amorphous Ga-Zn oxide (Ga:Zn = 1:1), O atom (bonded to 1 Ga and 2 Zn at 1.80 to 1.96 Å) (the lower in coupling of 2 such), defect-free, quenched sample 7
functional: LAK on r2SCAN geometries
remark: such values missed their lab check; a learned potential made the glass; the sign means little, as η is near 1
¹⁷O quadrupolar coupling constant C_Q: 3.81 MHz

In-Ga-O in the amorphous phase (In:Ga at. ratio 1:2), O atom (bonded to 3 Ga at 1.85 to 1.92 Å), quenched structure 4, no defects
functional: r2SCAN with semicore states
remark: such values missed their lab check; a learned potential made the glass
¹⁷O quadrupolar coupling constant C_Q: 6.57 MHz

bare Si(100), with buckled dimers (p(2×2)), reaction SiH(NMe2)3 → SiH(NMe2)2* + NMe2* (dissociative adsorption), 1.18 nm² cell
functional: r2SCAN+rVV10
ΔZPE‡ relative to the adsorbed pre-reaction complex: -0.09 eV
change in zero-point energy from the separated reactants to the transition state: -0.05 eV
ZPE correction to E_ads (before reaction): 0.05 eV

α-quartz SiO2(0001) with 9.7 geminal SiOH/nm², band of the O-H stretch of hydrogen-bonded OH bonded to Si (the lower in wavenumber of 2 such; 4 modes per cell) at the reacting site before the step O-H* + HfCl4 → O-HfCl3* + HCl, cell area 1.4 nm²
functional: r2SCAN+rVV10
remark: such values missed their lab check in r2SCAN+rVV10; rough for a hydrogen-bonded group
anharmonic frequency (Morse estimate): 3171 cm-1

polar orthorhombic (Pca21) HfO2 with Se on 1.56% of the anion sites, stress-free, Hf32O63Se cell
functional: HSE
remark: not checked against measurements
calculated band gap (counting any defect levels): 4.59 eV

reaction Al(CH3CH(CH2)CH3)3* → Al(CH3CH(CH2)CH3)2* + CH3CH(CH2)CH3* on Al-terminated RuAl(100) precovered with 1.9 tmm per nm², 1.61 nm² cell, tmm: trimethylenemethane
functional: r2SCAN+rVV10//rev-vdW-DF2
remark: the same calculation in rev-vdW-DF2 missed its lab check on clean surfaces' barriers
forward activation barrier from the adsorbed reactant: 0.94 eV

diamond(111), with one H on each top C atom, after adsorbing 6.8 HF per nm², 0.88 nm² surface cell
functional: r2SCAN+rVV10
remark: a rebuilt layer, which a real surface needn't reach
⟨q_Bader⟩, added F, CN_H = 1: -0.77 e
mean length of the F-H bonds formed by added F with H coordination number 1: 0.960 Å

amorphous Si30B8O72 (borosilicate glass, 4 B : 15 Si), reaction B-O + HCl → B-Cl + H-O of one molecule with one B-O bond, for one 1.37 Å B–O bond chosen for a low-energy transition state, attacked B bonded to 3 O, leaving O bonded to 1 B and 1 Si with a bond angle of 130°
functional: r2SCAN+rVV10
remark: not checked against measurements; the glass is a bond-switching model
energy of the unreacted molecule adjacent to the bond vs. the isolated molecule and guest-free glass: -0.46 eV

ZB gallium arsenide, Cu-Se pair (Cu_Ga–Se_As), lowest-energy configuration for each charge state
functional: HSE
relaxation volume ΔV_rel of the -1 charge state, Fermi energy at the valence band edge: -3.0 Å³
relaxation volume for q = -1, E_F at the CBM: -21.7 Å³
dE_f/dε_∥ ((001) biaxial strain, tension positive, charge state -1, E_F = E_VBM): 15 meV/%
minimum ∂E_form/∂ε over orientations, uniaxial tension along [110] with lateral relaxation, charge state -1, Fermi level at E_v: 5 meV/%
formation energy change per unit tensile strain under [110] uniaxial stress, highest value over orientations, q = -1, E_F at the valence band maximum: 10 meV/%

bare AlN (10-10) substrate, C atom (in C2H6N; bonded to 3 H and N; C-N 1.43 Å) of reacted ZrCp(NMe2)3 (split into C9H17N2Zr (on Al and N) and C2H6N (on Al)), adsorbed at an areal density of 0.59/nm²
functional: r2SCAN ΔSCF on r2SCAN+rVV10 geometries
remark: not checked against measurements; other products may be lower
XPS chemical shift of C 1s relative to carbon bonded to 3 H and N in gaseous cyclopentadienyl tris(dimethylamino)zirconium: -0.23 eV
initial-state part of the C 1s shift (relative to C bonded to 3 H and N in gaseous ZrCp(NMe2)3): 1.07 eV
final-state C 1s core-level shift contribution relative to the C bonded to 3 H and N in free ZrCp(NMe2)3 molecules: -1.30 eV

bare (0001)-oriented β-Si3N4 surface, N atom (in C8H21N2Si; bonded to 2 C and Si) of reacted SiH2(NEt2)2 (split into C8H21N2Si (on N and Si) and H (on Si)), adsorbed at an areal density of 0.67/nm²
functional: r2SCAN ΔSCF on r2SCAN+rVV10 geometries
remark: its lab check passed, but had no case like this; the surface is metastable, as it has a lower form; other products may be lower
E_B(N 1s) (adsorbate-free surface E_vac = 0, calibrated to one experimental line): 404.60 eV
N 1s chemical shift referenced to the substrate's own N 1s line: 1.96 eV
initial-state contribution to the substrate-referenced nitrogen 1s binding-energy shift: 1.65 eV
ΔBE_final(N 1s) vs. substrate peak: 0.31 eV

Cd adatom on a free-standing 1H-WS2 monolayer with two neighbouring V_S2 column vacancies, top and bottom S missing in each
functional: r2SCAN+rVV10
remark: this method missed its lab check
binding strength at the deepest site, measured from the isolated atom (positive if bound): 0.66 eV
E_TS − E_free atom for penetration through the sheet: 2.41 eV
most favorable site energy measured from bulk cadmium: 0.67 eV
transition-state energy for passing through the sheet, relative to bulk Cd: 3.74 eV
relative energy of the deepest site (zero: adatom on pristine sheet): -0.45 eV
saddle-point energy for permeation through the sheet, relative to an adatom on the pristine sheet: 2.63 eV

monoclinic gallium oxide, Ir atom occupying a Ga lattice site (Ir_Ga), charge +2, spin 1, on the Ga site with 6 O at a mean 2.00 Å, about Cs symmetry, nucleus: Ga with 6 O at 1.91 to 2.11 Å, 3.13 Å from the atom with the most spin, mean of 2 alike
functional: r2SCAN on HSE06 geometries
nuclear quadrupole coupling constant (NQCC) of gallium-69: 13.4 MHz
net spin within the atom's Voronoi cell: -0.002 electrons

hydroxylated monoclinic HfO2(-111) surface (2.3 terminal OH/nm², 2.3 bridging OH/nm²), surface Hf atom (bonded to 6 O, and to O of the adsorbate; 1.8 Å below the adsorbate-free surface's top heavy atom; one of 2 alike) beside the adsorbed product of the step O-Hf(OtBu)3* + H2O → O-Hf(OH)(OtBu)2* + tBuOH (earlier: Hf(OtBu)4 binds at O-H and loses OtBu as tBuOH), adsorbed at an areal density of 0.76/nm²
functional: HSE06 ΔSCF on r2SCAN+rVV10 geometries
remark: its lab check passed, but had no case like this; its calibration, in a metal, may not carry over; the product may have lower forms; less sure for a transition metal in a compound
E_B(Hf 4f7/2) (adsorbate-free surface E_vac = 0, calibrated to one experimental line): 21.49 eV

AuAl2 [Fm-3m], Si migration by the vacancy mechanism, on Al's site, paired with a vacancy of Al
functional: PBEsol on r2SCAN geometries
remark: not checked against measurements
solute–vacancy binding energy (positive = attractive): 0.21 eV

amorphous HfO2 between W(110) electrodes with 6.2 more O per nm², Hf atom (bonded to 6 O at 2.03 to 2.37 Å and 1 H at 2.17 Å; bonded to the added H; 3.0 Å into the amorphous HfO2 from the electrode's outer plane) at H on O's site (1.3 Å outside the electrode's outer plane) in a stack
functional: r2SCAN ΔSCF
remark: atoms' shifts narrowly missed their lab check; one small model of the interface; the stack has a lower, rebuilt form; without the defect, a final state screened by an electron from the metal, up to 1 eV under the poorly screened one; a final state screened by an electron from the metal, up to 1 eV under the poorly screened one; the frozen core made Hf's shifts 21% too large in test molecules
Hf 4f core-level shift (CLS) referenced to the same atom in the defect-free cell: -0.20 eV

gaseous Si(OH)2(OEt), name: ethoxodihydroxosilicon
functional: binary-encounter-Bethe (BEB) theory on G0W0 levels//ωB97X-D3(BJ)
remark: not checked against measurements
total cross section for ionization by electron impact at 10 eV: 0.186 Å²
total cross section for ionization by electron impact at 12 eV: 0.455 Å²
total cross section for ionization by electron impact at 15 eV: 1.62 Å²
total cross section for ionization by electron impact at 20 eV: 4.53 Å²
total cross section for ionization by electron impact at 30 eV: 9.09 Å²
total cross section for ionization by electron impact at 50 eV: 13.2 Å²

HfHCp(NH)Cl adsorbed on Hf/N-terminated HfN(100)
functional: r2SCAN+rVV10//rev-vdW-DF2
remark: the same calculation in rev-vdW-DF2 missed its lab check
E_f [Hf(s)/CH4(g)/HCl(g)/NH3(g)/H2(g) references]: -0.67 eV

rhombohedral indium monoselenide, Co interstitial defect (Co_i)
functional: r2SCAN+rVV10 with HSE06 band edges
remark: a lower state may be missing
lowest thermodynamically stable charge state: 0.00 e

otherwise uncovered (10-10) surface of GaN, reaction H2(g) + C2H5* → H* + C2H6(g) (exchange with a surface group; the molecule's H atom bonds to the surface group's C atom, and the rest of the molecule stays on the surface) at a surface Ga atom, H* on an N next to the site, 1.32 nm² cell
functional: rev-vdW-DF2//r2SCAN+rVV10
remark: not checked against measurements
E_a (relative to the adsorbed state): 1.16 eV
apparent barrier referenced to separated reactants: 1.05 eV
ΔE‡_rev (adsorbed products): 0.98 eV
energetic span of the reaction path, desorption included (largest rise from any state to a later one): 1.16 eV

amorphous In-Ga-Zn oxide (In:Ga:Zn = 3:1:1), In atom (bonded to 6 O; 2.65 Å from the defect) at interstitial H (charge +1; as a hydroxyl; nearest metals Zn at 2.3 Å, In at 2.6 Å, In at 2.6 Å, In at 2.6 Å and In at 3.0 Å)
functional: LAK on r2SCAN geometries
remark: such values missed their lab check, which had only other elements; a learned potential made the glass; the structure isn't a minimum in HSE06; includes a lasting rearrangement of the glass
C_Q(¹¹⁵In): -176 MHz

SiI(OCH3)3 + HI → SiI2(OCH3)2 + CH3OH (gas-phase protonolysis)
functional: r2SCAN-D4//ωB97X-D3(BJ)
ΔH_rxn at 298 K: 42.2 kJ mol⁻¹

InP (F-43m) with Y on 1.56% of the In sites (3.1×10²⁰ cm⁻³), periodic array of neutral dopants, at the undoped r2SCAN+rVV10 lattice, no spin-orbit coupling
functional: r²SCAN
remark: not checked against measurements
valence-band shift ΔE_v relative to the undoped crystal, aligned at the host cores: -0.028 eV
unfolded weight at the valence band edge E_v: 98 %
Y-projected weight of the valence-band edge: 0.9 %
ΔE_CBM (doped minus undoped, host cores aligned): 0.028 eV
unfolded spectral weight of the conduction band minimum: 97 %
Y-projected weight of the conduction-band edge: 0.1 %

interstitial O in a non-crystalline In-Ga-Zn mixed oxide (In:Ga:Zn = 2:1:3 by moles of metal), at a site where it rests at charge 0 as a peroxide ion, with O bonded to Zn at 2.01 Å, Ga at 2.13 Å, Zn at 2.39 Å, and O bonded to Zn at 1.98 Å, Zn at 2.09 Å, In at 2.50 Å
functional: r²SCAN
remark: a learned potential made the glass; not checked against measurements, and a related check on crystals missed; one site in one model; includes a lasting rearrangement of the glass
(0/−2) thermodynamic transition level above the valence band edge: 0.74 eV